We ran a calculation of effective masses (r2SCAN on HSE06's structure, without spin-orbit coupling) on potassium indium oxide (KInO2) (R-3m) and found that its mean hole mass in r2SCAN is 2.12 mₑ, its density-of-states mass of the electrons is 0.33 mₑ, its electron mass in the lightest direction is 0.30 mₑ, its electron mass in the heaviest direction is 0.41 mₑ, its electrons' distance to the next band at their edge is 3.79 eV and its density-of-states mass of the holes is 10.66 mₑ.